First-principles data

Q: What does harmonic transition-state theory on r2SCAN+rVV10//rev-vdW-DF2 give for the reaction H2O2* → OOH* + H* on Ir(111) precovered with 7.8 CO per nm² (1.03 nm² cell) (remark: the same calculation in rev-vdW-DF2 missed its lab check on clean surfaces' barriers; the layer rearranges into a higher form than its reference, and a lower one may exist; an adsorbed state may be short-lived)?
A: The log10 of the reverse rate coefficient in s⁻¹ per surface site at 300 °C, for unit coverages of the reacting species is 9.1.

Task: estimate the harmonic transition-state theory on r2SCAN+rVV10//rev-vdW-DF2 result for the reaction Si3H8* → SiH3SiHSiH3* + H* on Si-terminated MnP-type RhSi(011) (axes b < a < c) precovered with 4.4 CH2CHCH2 per nm² (1.58 nm² cell) (remark: the same calculation in rev-vdW-DF2 missed its lab check on clean surfaces' barriers; the layer rearranges into a higher form than its reference, and a lower one may exist; a pose with a barely broken bond is lower; an adsorbed state may be short-lived; the saddle has no imaginary mode on a rigid slab; the barrier may be too low, as DFT didn't follow the whole path).
Answer: log10 of the reverse rate coefficient in s⁻¹ per surface site at 300 °C, for unit coverages of the reacting species -3.2

Task: estimate the harmonic transition-state theory on rev-vdW-DF2 result for Si3H8(ads) → SiH3SiH2SiH2(ads) + H(ads) on Mo3Si(110) (Si termination, I precoverage 5.9 nm⁻²) (simulation cell of 1.35 nm² in the surface plane) (remark: this method missed its lab check on clean surfaces' barriers; the barrier may be far too high, as the top wasn't joined to the reactant; getting through the layer probably has a higher barrier; no saddle, as the path falls straight to the products).
Answer: log10 of the reverse rate coefficient in s⁻¹ per surface site at 300 °C, for unit coverages of the reacting species 9.6 and log10 of the reactive sticking probability at 300 °C, assuming no blocking by the layer -9.3

Q: What does harmonic transition-state theory on RPBE//rev-vdW-DF2 give for the reaction Al(Me-amd)(C2H5)2* → Al(C2H5)2* + Me-amd* on Al/Cu-terminated θ-CuAl2(101) (Me-amd: N,N'-dimethylacetamidinate)?
A: The log10 of the reverse rate coefficient in s⁻¹ per surface site at 300 °C, for unit coverages of the reacting species is 10.1 and the base-10 logarithm of the reactive sticking coefficient at 300 °C is -10.7.

Task: estimate the harmonic transition-state theory on rev-vdW-DF2 result for SiH2Cl2(ads) → SiHCl2(ads) + H(ads) on Me-amd-precovered (3.2 nm⁻²) Co/Si-terminated CoSi(100) (1.56 nm² cell, Me-amd: N,N'-dimethylacetamidinate) (remark: this method missed its lab check on clean surfaces' barriers; the layer rearranges into a lower form than its reference; the layer has a lower arrangement that the search missed; only an estimate, as no saddle converged).
Answer: log10 of the reverse rate coefficient in s⁻¹ per surface site at 300 °C, for unit coverages of the reacting species 8.2

Q: What does harmonic transition-state theory on RPBE//rev-vdW-DF2 give for the reaction SiH2Cl2* → SiHCl2* + H* on Si-terminated IrSi(011) (axes b < a < c) precovered with 4.4 PF3 per nm² (simulation cell of 1.57 nm² in the surface plane)?
A: The log10 of the reverse rate coefficient in s⁻¹ per surface site at 300 °C, for unit coverages of the reacting species is 7.3 and the log10 of the reactive sticking probability at 300 °C, assuming no blocking by the layer is -20.4.

Q: What does harmonic transition-state theory on r2SCAN+rVV10//rev-vdW-DF2 give for the reaction SiC(CH3)(NCH3)2* → Me-amd* + Si* on Ni/Si-terminated NiSi(010) (axes b < a < c) (Me-amd: N,N'-dimethylacetamidinate) (remark: the same calculation in rev-vdW-DF2 missed its lab check on barriers)?
A: The log10 of the reverse rate coefficient in s⁻¹ per surface site at 300 °C, for unit coverages of the reacting species is -0.9.

Q: What does harmonic transition-state theory on optB88-vdW//rev-vdW-DF2 give for Si2H6* → 2 SiH3* on Si-precovered Ru(10-15) (5.9 Si/nm²) (simulation cell of 1.35 nm² in the surface plane) (remark: the same calculation in rev-vdW-DF2 missed its lab check on clean surfaces' barriers)?
A: The log10 of the reverse rate coefficient in s⁻¹ per surface site at 300 °C, for unit coverages of the reacting species is -1.6 and the base-10 logarithm of the reactive sticking coefficient at 300 °C is 0.0.

Q: What does harmonic transition-state theory on rev-vdW-DF2 give for the reaction AlH(CH3)2* → Al(CH3)2* + H* on Al-terminated γ-TiAl(110) precovered with 17.5 F per nm² (simulation cell of 1.37 nm² in the surface plane) (remark: this method missed its lab check on clean surfaces' barriers; the surface itself rearranges; the layer has a lower arrangement that the search missed; the barrier may be too high, as the path starts above the reactants' lowest state; the layer rearranges into a higher form than its reference, and a lower one may exist; the search may have missed a lower arrangement of the layer; may include a further rebuilding of the surface)?
A: The log10 of the reverse rate coefficient in s⁻¹ per surface site at 300 °C, for unit coverages of the reacting species is -3.9.

Q: What does harmonic transition-state theory on RPBE//rev-vdW-DF2 give for Cl* + H2O* → OH* + HCl* on Al-terminated Ni2Al3(10-11)?
A: The log10 of the reverse rate coefficient in s⁻¹ per surface site at 300 °C, for unit coverages of the reacting species is 12.9.

Task: estimate the harmonic transition-state theory on optB88-vdW//rev-vdW-DF2 result for the reaction Ni(tmeda)(CH3)Cl* + H* → Ni(tmeda)Cl* + CH4* on Al-terminated NiAl(100) (tmeda: tetramethylethylenediamine) (remark: the same calculation in rev-vdW-DF2 missed its lab check on barriers).
Answer: log10 of the reverse rate coefficient in s⁻¹ per surface site at 300 °C, for unit coverages of the reacting species -4.5

Task: estimate the harmonic transition-state theory on optB88-vdW//rev-vdW-DF2 result for the reaction N2O* → NO* + N* on Mo(110) precovered with 4.5 N(CH3)2 per nm² (1.12 nm² cell) (remark: the same calculation in rev-vdW-DF2 missed its lab check on clean surfaces' barriers; the layer rearranges into a higher form than its reference, and a lower one may exist; no saddle, as the path falls straight to the products).
Answer: log10 of the reverse rate coefficient in s⁻¹ per surface site at 300 °C, for unit coverages of the reacting species -8.4

Task: estimate the harmonic transition-state theory on RPBE//rev-vdW-DF2 result for the TaBr* to Ta* + Br* step over Si-terminated TaSi2(10-12) pre-covered by Cl at 3.9 per nm² (simulation cell of 1.53 nm² in the surface plane) (remark: an adsorbed state may be short-lived; only an estimate, as no saddle converged).
Answer: log10 of the reverse rate coefficient in s⁻¹ per surface site at 300 °C, for unit coverages of the reacting species 6.2

Task: estimate the harmonic transition-state theory on rev-vdW-DF2 result for the reaction Si3H8* → SiH3SiHSiH3* + H* on Ni-terminated δ-Ni2Si(100) (axes b < a < c) precovered with 2.9 PF3 per nm² (simulation cell of 1.05 nm² in the surface plane) (remark: this method missed its lab check on clean surfaces' barriers; the layer rearranges into a higher form than its reference, and a lower one may exist; an adsorbate has partly split).
Answer: log10 of the reverse rate coefficient in s⁻¹ per surface site at 300 °C, for unit coverages of the reacting species 9.1

Q: What does harmonic transition-state theory on rev-vdW-DF2 give for decomposition of adsorbed Rh(CH2CHCH2)2(CH2CHCH) to adsorbed Rh(CH2CHCH2)2 and adsorbed CH2CHCH on the Rh(100) surface (remark: this method missed its lab check on barriers; the path may not begin at the reactant's pose)?
A: The log10 of the reverse rate coefficient in s⁻¹ per surface site at 300 °C, for unit coverages of the reacting species is 8.2.

Q: What does harmonic transition-state theory on r2SCAN+rVV10//rev-vdW-DF2 give for the reaction Pt(CH3)3(Cp)* + H* → Pt(CH3)2(Cp)* + CH4* on Pt(111) (remark: the same calculation in rev-vdW-DF2 missed its lab check on barriers; an adsorbate's ring lies on the surface, and has nearly left its metal)?
A: The log10 of the reverse rate coefficient in s⁻¹ per surface site at 300 °C, for unit coverages of the reacting species is -20.4.